Within mBEEF, FrLiHgTeSe [C222_1] is found to have a mh* (harmonic average over directions) of 0.463 m₀ and a ΔE_mix vs. I-4m2 FrLiHgSe2 and I-4m2 FrLiHgTe2 of 5.958 meV per atom.

Within rev-vdW-DF2, SrCaLi2HfSe5 [Cm] is found to have a mh* (harmonic average over directions) of 0.435 m₀ and a ΔE_mix vs. C2/m Sr2Li2HfSe5 and C2/m Ca2Li2HfSe5 of 0.069 meV per atom.

Within HSE06, SrCaSn2Te2S2 [P2/m] is found to have a mh* (harmonic average over directions) of 0.307 m₀.

Within r2SCAN, SrPb5S6 [C2/m] is found to have a mh* (harmonic average over directions) of 0.334 m₀.

Within GLLB-SC, Be2ZnHgSe4 [I-4] is found to have a mh* (harmonic average over directions) of 0.341 m₀.

CaFI [P4/nmm] was studied in PBEsol (remark: doubtful), where its mh* (harmonic average over directions) equals 0.809 m₀.

CaGeTe2 [P4/mmm] was studied in PBEsol, where its mh* (harmonic average over directions) equals 0.120 m₀, its GH equals 28.23 GPa, its Young's modulus (Voigt–Reuss–Hill average) equals 70.65 GPa, its elastic modulus C11 equals 86.64 GPa and its elastic modulus C12 equals 43.53 GPa.

Within r2SCAN, Sn2PtS6 [P-3m1] is found to have a mh* (harmonic average over directions) of 2.397 m₀.

Within PBEsol, Sr3Ti2HfO9 [P-3m1] (remark: doubtful) is found to have a mh* (harmonic average over directions) of 1.180 m₀.

barium triselenide [P4/mbm] was studied in optB86b-vdW, where its mh* (harmonic average over directions) equals 0.636 m₀ and its ΔE (vs. P-421m phase) equals 44.50 meV per atom.

Within PBEsol, Co4As4SeS3 [R3] is found to have a mh* (harmonic average over directions) of 0.468 m₀, a GH of 115.3 GPa, a Young's modulus (Voigt–Reuss–Hill average) of 277.1 GPa, an elastic modulus C11 of 305.5 GPa, an elastic modulus C12 of 76.57 GPa and an elastic modulus C13 of 88.38 GPa.

Within r2SCAN+D3(BJ)-ATM, MgY2SiO6 [I4/m] (remark: doubtful) is found to have a mh* (harmonic average over directions) of 2.345 m₀.

BeAgVO4 [I-4] was studied in LDA (remark: doubtful), where its mh* (harmonic average over directions) equals 2.238 m₀.

Within r2SCAN, Hg2Zn2Se3Te [Cm] (remark: doubtful: the gap is so narrow that the bands may be inverted) is found to have a mh* (harmonic average over directions) of 0.072 m₀.

Within PBEsol, Ca2Zn3Se4Te [Imm2] is found to have a mh* (harmonic average over directions) of 0.978 m₀.

MgZnGeSe4 [I-4] was studied in PBEsol (remark: doubtful), where its mh* (harmonic average over directions) equals 0.664 m₀.

Within LDA, KSeO2H [P2_1/m] (remark: doubtful) is found to have a mh* (harmonic average over directions) of 2.280 m₀.

Within PBEsol, Lu3CuAg2O6 [C2/m] (remark: doubtful) is found to have a mh* (harmonic average over directions) of 2.518 m₀.

Within PBEsol, Pb3S2Se [P-3m1] (remark: doubtful) is found to have a mh* (harmonic average over directions) of 0.118 m₀.

SbGa3Se4S2 [Cm] was studied in vdW-DF-C09, where its mh* (harmonic average over directions) equals 0.960 m₀.

KTiO3 [C2/m] was studied in PBEsol (remark: doubtful), where its mh* (harmonic average over directions) equals 3.092 m₀.

Within r2SCAN+rVV10, CdAg2SnS4 [I-4] is found to have a mh* (harmonic average over directions) of 0.375 m₀.

LaYTl2S4 [P2/m] was studied in LAK, where its mh* (harmonic average over directions) equals 0.424 m₀.

Within r2SCAN, CaB2SiO6 [R-3] (remark: doubtful) is found to have a mh* (harmonic average over directions) of 2.694 m₀.

Within r2SCAN, Al5As4Sb [I-4] is found to have a mh* (harmonic average over directions) of 0.257 m₀.

Within r2SCAN, CsSrSb [P4/nmm] is found to have a mh* (harmonic average over directions) of 1.089 m₀.

KCdTlCl6 [P312] was studied in MS-PBEl (remark: doubtful), where its mh* (harmonic average over directions) equals 3.891 m₀.

Within LAK, BaGe2O3 [Imma] is found to have a mh* (harmonic average over directions) of 0.513 m₀.

Within TASK, Ag2SnGeBr6 [R3] (remark: doubtful) is found to have a mh* (harmonic average over directions) of 1.830 m₀.

Within r2SCAN, ZnZrO3 [R-3] (remark: doubtful) is found to have a mh* (harmonic average over directions) of 1.695 m₀.

Within HSE06, Sr2LaTaO6 [R-3] (remark: doubtful) is found to have a mh* (harmonic average over directions) of 2.744 m₀.

AlGa3S4 [C2] was studied in EV93, where its mh* (harmonic average over directions) equals 0.759 m₀.